Computed values

[vdW-DF-C09] AgLaS2SrTe (Cmcm): calculated widest gap in the density of states around EF = 1.110 eV, calculated energy separation between the highest filled and lowest empty states = 1.110 eV
[GGA-PBEsol] CuAl2O4 (Fddd), Ge substituting for Cu, 1 in 4: substitution energy E_sub = -2.66 eV